DFT results

| Crystal | Space group | Functional | Mean distance from the K site to its 5 nearest neighbours [Å] |
|---|---|---|---|
| KO | C2/m | DFT (r2SCAN) | 2.659 |